r2SCAN meta-GGA run on Ca2Sc4Bi3O2 (space group I4/mmm, #139) finished: plasma energy ħω_p = 1.95 eV, rms electron group velocity at EF = 3.21 ×10⁵ m/s, resistivity–mean free path product (ρλ) = 45.0 ×10⁻¹⁶ Ω m², smallest intraband plasma frequency = 0.56 eV, maximum plasma frequency = 2.35 eV, ρ0λ along the best axis = 30.9 ×10⁻¹⁶ Ω m²
r²SCAN+rVV10 run on Cs4AuCl3 (space group Cmmm, #65) finished: energy above the ground-state hull = 60 meV/atom, crystal binding energy relative to isolated atoms = 3.13 eV per atom, ρ = 4.08 g/cc, formation enthalpy with spin-orbit coupling = -1.760 eV per atom
HSE06 hybrid DFT run on Pd9Bi2Te (space group P4/mmm) finished: calculated energy gap = 0.0 eV
r2SCAN meta-GGA run on MgZrCu2 (space group P63/mmc, #194) finished: shortest Cu–Cu distance = 2.49 Å, closest Mg–Cu contact distance = 2.64 Å, closest Zr–Cu contact distance = 2.66 Å